DFT (r2SCAN) predicts that monoclinic K6 Mn2 O7 (P2$_{1}$/c, #14) has a computed gap between filled and empty bands at the mesh's k-points, which can be wider than the band gap (0 if under 0.1 eV) of 1.08 eV.

DFT-PBEsol predicts that cubic Hf2 O6 Pb1 Sr1 (Fm$\bar{3}$m, #225) has a bulk modulus of 182 GPa.